Simulation summary

* tetragonal rubidium sodium copper oxide (RbNa$_2$CuO$_2$) (I4/mmm, #139): PBEsol electron effective mass 0.69 m_e
* rhombohedral Zn$_2$Cd$_3$S$_3$Se$_2$ (R3m, #160): PBEsol calculated VBM–CBM gap 1.0 eV